MoO2Cl2 adsorbed on a full inhibitor layer of ethanol (bound by EtOH → C2H5O* + ½ H2; 4.7 per nm²) on bare Cu(111) (1.48 nm² cell) was studied in r2SCAN+rVV10 (remark: the inhibitors move aside, over an unknown barrier), where its shortest O–Cu distance between the molecule and the surface (O in the molecule, Cu in the surface) equals 2.01 angstrom, its closest Mo···O contact, Mo of the molecule to O of an inhibitor equals 2.00 angstrom, its precursor Mo height relative to the top of the undisturbed layer (highest heavy atom) equals -0.6 angstrom and its total Bader charge of the adsorbed molecule equals -0.79 e.